First-principles data

Task: estimate the DFT-PBEsol result for InGa2As3 (I-4m2) (-1.2% biaxial strain in the (001) plane).
Answer: lowest optical phonon frequency at Γ (imaginary shown as negative) 53.39 cm^-1

Q: What does DFT-PBE give for ordered ZnSe0.5Te0.5 (P-4m2) (+1% uniaxial strain along [110])?
A: The lowest optical phonon frequency at Γ (imaginary shown as negative) is 53.62 cm^-1.

Task: estimate the MACE-MPA-0 (machine-learned potential) result for Fe3CoPd4Ni4 (Pmm2).
Answer: lowest optical phonon frequency at Γ (imaginary shown as negative) 85.24 cm^-1

Q: What does DFT-PBEsol give for Y2ScAlO6 (R-3)?
A: The lowest optical phonon frequency at Γ (imaginary shown as negative) is 119.6 cm^-1, the orientationally averaged electronic relative permittivity ε_r,∞ is 4.508, the mean long-wavelength refractive index is 2.123 and the linear birefringence (e-ray index minus o-ray index) is -0.130.

Task: estimate the MACE-MPA-0 (machine-learned potential) result for ordered Sn0.25Ge0.125Si0.625 (Cmm2).
Answer: lowest optical phonon frequency at Γ (imaginary shown as negative) 71.51 cm^-1

Task: estimate the MACE-MPA-0 (machine-learned potential) result for In6Sb5N (P31m).
Answer: lowest optical phonon frequency at Γ (imaginary shown as negative) 41.83 cm^-1

Q: What does rigid-ion Morse (force field) give for MgZnGeO4 (Imma)?
A: The lowest optical phonon frequency at Γ (imaginary shown as negative) is 127.0 cm^-1.

Q: What does PET-OMat-S (machine-learned potential) give for Cd4Bi6ICl (C2)?
A: The lowest optical phonon frequency at Γ (imaginary shown as negative) is 11.34 cm^-1.

Task: estimate the MACE-MPA-0 (machine-learned potential) result for CdPbSeTe (P3m1) (on the lattice of CdHgSeTe).
Answer: lowest optical phonon frequency at Γ (imaginary shown as negative) -27.40 cm^-1

Q: What does DFT (LDA) give for LiBiO3 (R3c)?
A: The lowest optical phonon frequency at Γ (imaginary shown as negative) is 148.0 cm^-1.

Q: What does DFT (LDA) give for ordered MoS1.5Se0.5 (P3m1)?
A: The lowest optical phonon frequency at Γ (imaginary shown as negative) is 36.11 cm^-1.

Q: What does DFT-PBE give for LiCoF4 (P2_1/c) (-2% uniaxial strain along [100]) (remark: not the ground state)?
A: The lowest optical phonon frequency at Γ (imaginary shown as negative) is 68.46 cm^-1.

Task: estimate the PET-OMat-S (machine-learned potential) result for RbYMo2O6 (P4/mmm).
Answer: lowest optical phonon frequency at Γ (imaginary shown as negative) -118.8 cm^-1

Task: estimate the DFT-PBE result for Ba2AlTaO6 (Fm-3m).
Answer: lowest optical phonon frequency at Γ (imaginary shown as negative) 130.5 cm^-1

Task: estimate the SevenNet-l3i5 (machine-learned potential) result for CoNi3Al8 (P4/mmm).
Answer: lowest optical phonon frequency at Γ (imaginary shown as negative) 68.87 cm^-1

Task: estimate the DFT-PBE result for TlScTe2 (R-3m).
Answer: lowest optical phonon frequency at Γ (imaginary shown as negative) 40.73 cm^-1

Q: What does SevenNet-l3i5 (machine-learned potential) give for SnTiSi2O8 (I-4m2)?
A: The lowest optical phonon frequency at Γ (imaginary shown as negative) is 149.0 cm^-1.

Task: estimate the PET-OMat-S (machine-learned potential) result for In2PSb (P-4m2) (+2.4% shear strain between [100] and [001]).
Answer: lowest optical phonon frequency at Γ (imaginary shown as negative) 50.15 cm^-1

Task: estimate the PBEsol+D3 result for Cd3H4O5 (P-3m1).
Answer: lowest optical phonon frequency at Γ (imaginary shown as negative) 30.05 cm^-1

Q: What does DFT-r2SCAN give for BaAl2 (P4/nmm)?
A: The lowest optical phonon frequency at Γ (imaginary shown as negative) is 79.22 cm^-1.

Task: estimate the PET-OMAD-S+D3(BJ) (machine-learned potential) result for MgScSe2I (I-4m2) (at 4.5 GPa).
Answer: lowest optical phonon frequency at Γ (imaginary shown as negative) -39.99 cm^-1

Task: estimate the DFT (LDA) result for Al2NP (P-6m2).
Answer: lowest optical phonon frequency at Γ (imaginary shown as negative) -286.6 cm^-1

Task: estimate the PBE+D3(BJ) result for ordered W0.5Mo0.5S2 (P-6m2).
Answer: lowest optical phonon frequency at Γ (imaginary shown as negative) 32.74 cm^-1

Q: What does DFT-PBE give for Ba2ScTaO6 (P4/mmm) (-3.6% biaxial strain in the (001) plane)?
A: The lowest optical phonon frequency at Γ (imaginary shown as negative) is -61.01 cm^-1.